DFT results

Compound & Space group & Theory & Result \\
\hline
K2SiS3 & C2/m & HSE06 & calculated minimum direct band gap 3.87 eV; calculated E_gap with SO coupling 3.78 eV \\
CaB4Se7 & Pmn21 & HSE06 & calculated minimum direct band gap 3.18 eV; calculated E_gap with SO coupling 3.06 eV \\
AgNa5S3 & C2/c & HSE06 & calculated minimum direct band gap 2.56 eV; calculated E_gap with SO coupling 2.56 eV \\
SrBaPI & R3m & HSE06 & calculated minimum direct band gap 2.13 eV; calculated E_gap with SO coupling 2.09 eV; calculated min. direct gap (incl. SOC) 2.12 eV \\
InHgSeBr & P3m1 & HSE06 & calculated minimum direct band gap 1.77 eV; calculated E_gap with SO coupling 1.71 eV; calculated min. direct gap (incl. SOC) 1.74 eV \\
LiNH2SO3 & Pca21 & r2SCAN & calculated minimum direct band gap 6.35 eV \\
Ag5I4Cl & R3m & HSE06 & calculated minimum direct band gap 2.21 eV; calculated E_gap with SO coupling 1.94 eV; calculated min. direct gap (incl. SOC) 1.94 eV \\
K2SrNpF8 & Pmmm & HSE06 & calculated minimum direct band gap 3.99 eV \\
KMgCl2F & P4/mmm & HSE06 & calculated minimum direct band gap 6.83 eV; calculated E_gap with SO coupling 6.74 eV \\
ZrPtBa2O6 & Fm-3m & HSE06 & calculated minimum direct band gap 3.32 eV; calculated E_gap with SO coupling 3.20 eV; calculated min. direct gap (incl. SOC) 3.23 eV \\
Be2Li2RbF7 & P21/c & HSE06 & calculated minimum direct band gap 9.77 eV; calculated E_gap with SO coupling 9.71 eV \\
WMg2CuO6 & P21/c & HSE06 & calculated minimum direct band gap 3.49 eV; calculated E_gap with SO coupling 3.43 eV \\